At the r2SCAN+rVV10 level, the lead magnesium selenide Pb4MgSe5 (R-3m) shows a heat of formation of -0.80 eV atom⁻¹. At the r2SCAN+U level, the chromium zirconium vanadium oxide CrZrVO6 (P4_2nm) shows an energy above hull (E_hull) of 104 meV atom⁻¹ and a density of 4.97 g/cc.